Simulation summary

At the r2SCAN+SOC level, In5PdY3 in P-62m ([1-100] axis strained uniaxially by -0.75%) shows a density of states N(E) averaged over approximately EF ± 0.2 eV of 0.285 states/eV per atom, a strain energy Es of 0.413 meV atom⁻¹ and a uniaxial stress (tension positive) of -0.784 GPa.
According to r2SCAN meta-GGA, Sr2RuPbO6 in P4/mmm has a density of states N(E) averaged over approximately EF ± 0.2 eV of 0.166 states/eV per atom, an electron spin polarization in an energy window around EF of -33.35 % and a maximum local spin moment of 1.544 μB.